r2SCAN meta-GGA run on Mo-Cr-Al compound MoCr4Al in F-43m, No. 216 finished: unscreened plasma frequency = 4.71 eV, r.m.s. Fermi speed = 4.44 ×10⁵ m/s, ρλ = 10.1 ×10⁻¹⁶ Ω m²
r2SCAN meta-GGA run on Sc5Rh2Pt in I4/mcm finished: unscreened plasma frequency = 2.28 eV, r.m.s. Fermi speed = 2.03 ×10⁵ m/s, ρλ = 21.2 ×10⁻¹⁶ Ω m², lowest plasma frequency ωp = 1.78 eV, largest intraband plasma frequency = 2.49 eV, product of resistivity and electron mean free path along the most favourable axis = 18.1 ×10⁻¹⁶ Ω m²
r2SCAN meta-GGA run on Zr6Cu16Al7 in Fm-3m finished: unscreened plasma frequency = 2.07 eV, r.m.s. Fermi speed = 2.43 ×10⁵ m/s, ρλ = 30.6 ×10⁻¹⁶ Ω m²
r2SCAN meta-GGA run on Pt-Cu-Ag compound Pt3Cu2Ag in P-3m1, No. 164 finished: unscreened plasma frequency = 6.98 eV, r.m.s. Fermi speed = 8.38 ×10⁵ m/s, ρλ = 8.62 ×10⁻¹⁶ Ω m², lowest plasma frequency ωp = 4.83 eV, largest intraband plasma frequency = 7.84 eV, product of resistivity and electron mean free path along the most favourable axis = 6.90 ×10⁻¹⁶ Ω m²
r2SCAN+rVV10 run on nickel gallium telluride (Ni5GaTe2) in I4/mmm, No. 139 finished: unscreened plasma frequency = 3.11 eV, r.m.s. Fermi speed = 4.14 ×10⁵ m/s, ρλ = 21.9 ×10⁻¹⁶ Ω m², lowest plasma frequency ωp = 1.51 eV, largest intraband plasma frequency = 3.66 eV, product of resistivity and electron mean free path along the most favourable axis = 15.7 ×10⁻¹⁶ Ω m²
r2SCAN meta-GGA run on Mg2Cu3Si in P63/mmc finished: unscreened plasma frequency = 5.32 eV, r.m.s. Fermi speed = 8.48 ×10⁵ m/s, ρλ = 15.0 ×10⁻¹⁶ Ω m², lowest plasma frequency ωp = 4.58 eV, largest intraband plasma frequency = 6.57 eV, product of resistivity and electron mean free path along the most favourable axis = 9.74 ×10⁻¹⁶ Ω m²
r2SCAN meta-GGA run on La-Pd-Ag compound La6Pd5Ag in Immm, No. 71 finished: unscreened plasma frequency = 4.54 eV, r.m.s. Fermi speed = 4.78 ×10⁵ m/s, ρλ = 12.2 ×10⁻¹⁶ Ω m², lowest plasma frequency ωp = 4.15 eV, largest intraband plasma frequency = 4.76 eV, product of resistivity and electron mean free path along the most favourable axis = 11.3 ×10⁻¹⁶ Ω m²
r2SCAN meta-GGA run on FeCo2Zn in P4/mmm finished: unscreened plasma frequency = 4.11 eV, r.m.s. Fermi speed = 4.14 ×10⁵ m/s, ρλ = 12.9 ×10⁻¹⁶ Ω m², lowest plasma frequency ωp = 2.53 eV, largest intraband plasma frequency = 4.71 eV, product of resistivity and electron mean free path along the most favourable axis = 9.71 ×10⁻¹⁶ Ω m²
r2SCAN meta-GGA run on Ca6MgAg5 in P2/m finished: unscreened plasma frequency = 5.29 eV, r.m.s. Fermi speed = 5.69 ×10⁵ m/s, ρλ = 11.2 ×10⁻¹⁶ Ω m², lowest plasma frequency ωp = 4.99 eV, largest intraband plasma frequency = 5.45 eV, product of resistivity and electron mean free path along the most favourable axis = 10.6 ×10⁻¹⁶ Ω m²
r2SCAN meta-GGA run on Y-Ag-Au compound YAgAu2 in Pmmn, No. 59 finished: unscreened plasma frequency = 5.10 eV, r.m.s. Fermi speed = 7.05 ×10⁵ m/s, ρλ = 14.4 ×10⁻¹⁶ Ω m², lowest plasma frequency ωp = 4.58 eV, largest intraband plasma frequency = 5.41 eV, product of resistivity and electron mean free path along the most favourable axis = 12.8 ×10⁻¹⁶ Ω m²
r2SCAN meta-GGA run on Sr-Pt-Au-Sn compound SrPtAuSn2 in P4/nmm, No. 129 finished: unscreened plasma frequency = 4.94 eV, r.m.s. Fermi speed = 7.52 ×10⁵ m/s, ρλ = 15.8 ×10⁻¹⁶ Ω m², lowest plasma frequency ωp = 3.92 eV, largest intraband plasma frequency = 5.38 eV, product of resistivity and electron mean free path along the most favourable axis = 13.3 ×10⁻¹⁶ Ω m²
r2SCAN meta-GGA run on tantalum cobalt silicide (TaCoSi) in P21/m, No. 11 finished: unscreened plasma frequency = 1.63 eV, r.m.s. Fermi speed = 2.05 ×10⁵ m/s, ρλ = 41.4 ×10⁻¹⁶ Ω m², lowest plasma frequency ωp = 1.09 eV, largest intraband plasma frequency = 2.30 eV, product of resistivity and electron mean free path along the most favourable axis = 22.7 ×10⁻¹⁶ Ω m²
r2SCAN meta-GGA run on Ca-Ir-Bi compound Ca5Ir2Bi in I4/mcm, No. 140 finished: unscreened plasma frequency = 2.26 eV, r.m.s. Fermi speed = 3.54 ×10⁵ m/s, ρλ = 36.7 ×10⁻¹⁶ Ω m², lowest plasma frequency ωp = 1.93 eV, largest intraband plasma frequency = 2.40 eV, product of resistivity and electron mean free path along the most favourable axis = 31.4 ×10⁻¹⁶ Ω m²
r2SCAN meta-GGA run on calcium manganese silicide (CaMn2Si2) in I4/mmm, No. 139 finished: unscreened plasma frequency = 1.74 eV, r.m.s. Fermi speed = 2.51 ×10⁵ m/s, ρλ = 42.4 ×10⁻¹⁶ Ω m², lowest plasma frequency ωp = 1.73 eV, largest intraband plasma frequency = 1.78 eV, product of resistivity and electron mean free path along the most favourable axis = 40.3 ×10⁻¹⁶ Ω m²
r2SCAN meta-GGA run on Zr2SnGeTe2 in P-4m2 finished: unscreened plasma frequency = 1.86 eV, r.m.s. Fermi speed = 4.68 ×10⁵ m/s, ρλ = 72.5 ×10⁻¹⁶ Ω m², lowest plasma frequency ωp = 0.85 eV, largest intraband plasma frequency = 2.20 eV, product of resistivity and electron mean free path along the most favourable axis = 53.7 ×10⁻¹⁶ Ω m²
r2SCAN meta-GGA run on YNiP in P-6m2 finished: unscreened plasma frequency = 3.40 eV, r.m.s. Fermi speed = 3.67 ×10⁵ m/s, ρλ = 17.3 ×10⁻¹⁶ Ω m², lowest plasma frequency ωp = 1.65 eV, largest intraband plasma frequency = 3.99 eV, product of resistivity and electron mean free path along the most favourable axis = 13.1 ×10⁻¹⁶ Ω m²
r2SCAN meta-GGA run on Fe-Rh-Zn-Sn compound FeRh4Zn2Sn in P4/mmm, No. 123 finished: unscreened plasma frequency = 4.20 eV, r.m.s. Fermi speed = 7.10 ×10⁵ m/s, ρλ = 21.9 ×10⁻¹⁶ Ω m², lowest plasma frequency ωp = 4.01 eV, largest intraband plasma frequency = 4.29 eV, product of resistivity and electron mean free path along the most favourable axis = 20.5 ×10⁻¹⁶ Ω m²
r2SCAN meta-GGA run on Ni4RhCu7 in P-1 finished: unscreened plasma frequency = 2.57 eV, r.m.s. Fermi speed = 2.11 ×10⁵ m/s, ρλ = 19.1 ×10⁻¹⁶ Ω m², lowest plasma frequency ωp = 2.10 eV, largest intraband plasma frequency = 2.82 eV, product of resistivity and electron mean free path along the most favourable axis = 16.3 ×10⁻¹⁶ Ω m²
r2SCAN meta-GGA run on Sc4CoNi2Rh in R-3m finished: unscreened plasma frequency = 4.54 eV, r.m.s. Fermi speed = 4.32 ×10⁵ m/s, ρλ = 12.0 ×10⁻¹⁶ Ω m², lowest plasma frequency ωp = 4.53 eV, largest intraband plasma frequency = 4.54 eV, product of resistivity and electron mean free path along the most favourable axis = 11.9 ×10⁻¹⁶ Ω m²
r2SCAN meta-GGA run on CaAg4Al2 in I4/mmm finished: unscreened plasma frequency = 5.68 eV, r.m.s. Fermi speed = 9.10 ×10⁵ m/s, ρλ = 14.3 ×10⁻¹⁶ Ω m², lowest plasma frequency ωp = 5.03 eV, largest intraband plasma frequency = 5.97 eV, product of resistivity and electron mean free path along the most favourable axis = 12.8 ×10⁻¹⁶ Ω m²
r2SCAN+rVV10 run on HgIrBr6 in C2/m finished: unscreened plasma frequency = 0.45 eV, r.m.s. Fermi speed = 1.01 ×10⁵ m/s, ρλ = 283 ×10⁻¹⁶ Ω m², lowest plasma frequency ωp = 0.22 eV, largest intraband plasma frequency = 0.69 eV, product of resistivity and electron mean free path along the most favourable axis = 134 ×10⁻¹⁶ Ω m²
r2SCAN meta-GGA run on Ti-Ni-Sn compound Ti2Ni2Sn in Cmmm, No. 65 finished: unscreened plasma frequency = 3.90 eV, r.m.s. Fermi speed = 4.04 ×10⁵ m/s, ρλ = 13.6 ×10⁻¹⁶ Ω m², lowest plasma frequency ωp = 2.28 eV, largest intraband plasma frequency = 5.42 eV, product of resistivity and electron mean free path along the most favourable axis = 7.46 ×10⁻¹⁶ Ω m²
r2SCAN meta-GGA run on Pd-In-Ga compound Pd4In3Ga4 in Immm, No. 71 finished: unscreened plasma frequency = 5.64 eV, r.m.s. Fermi speed = 8.12 ×10⁵ m/s, ρλ = 13.7 ×10⁻¹⁶ Ω m², lowest plasma frequency ωp = 5.20 eV, largest intraband plasma frequency = 6.04 eV, product of resistivity and electron mean free path along the most favourable axis = 12.9 ×10⁻¹⁶ Ω m²
r2SCAN meta-GGA run on Ba-Ag-Al compound BaAg8Al4 in I4/mmm, No. 139 finished: unscreened plasma frequency = 4.81 eV, r.m.s. Fermi speed = 6.80 ×10⁵ m/s, ρλ = 15.6 ×10⁻¹⁶ Ω m², lowest plasma frequency ωp = 4.54 eV, largest intraband plasma frequency = 5.31 eV, product of resistivity and electron mean free path along the most favourable axis = 12.8 ×10⁻¹⁶ Ω m²